We ran HSE06 hybrid DFT on a Ge dangling bond (backed by two Ge and one O) near the interface of GeO2 on Ge(001) (0.8 Å into the Ge from interface 1) (remark: one site in one model; this method failed its lab check on Si and SiC) and found that its (0/-1) charge transition level above the Ge VBM is 0.25 eV.